We ran MACE-MPA-0 (machine-learned potential) on TiMo5Ir2 in P-4m2 and found that its G_VRH is 66.50 GPa, its Hill-averaged Young's modulus is 182.4 GPa, its elastic stiffness c11 is 386.7 GPa, its elastic stiffness c12 is 145.7 GPa, its elastic stiffness c13 is 189.1 GPa and its elastic stiffness c33 is 314.3 GPa.
When Ba2Au2Sn in Immm is calculated with MACE-MPA-0 (machine-learned potential), the G_VRH is 17.57 GPa, the Hill-averaged Young's modulus is 45.70 GPa, the Poisson's ratio (Hill) is 0.300, the polycrystalline longitudinal sound velocity is 2.719 km/s, the transverse sound velocity v_t of the polycrystalline aggregate is 1.452 km/s and the Θ_D (elastic) is 153.1 K.
We ran DFT-PBEsol on Cd2Ge2As3P in C2 and found that its G_VRH is 30.58 GPa, its Hill-averaged Young's modulus is 79.01 GPa, its maximum zone-centre phonon frequency ω_max of the modelled cell is 349.9 cm⁻¹, its alloy formation enthalpy from the I-42d parent compounds CdGeP2 and CdGeAs2 is 2.429 meV/atom, its Poisson's ratio (Hill) is 0.292 and its polycrystalline longitudinal sound velocity is 4.404 km/s.
We ran DFT-PBEsol on NaCdCl3 in Pm-3m and found that its G_VRH is 12.28 GPa, its Hill-averaged Young's modulus is 33.04 GPa, its elastic stiffness c11 is 66.39 GPa, its elastic stiffness c12 is 20.35 GPa and its elastic stiffness c44 is 7.84 GPa.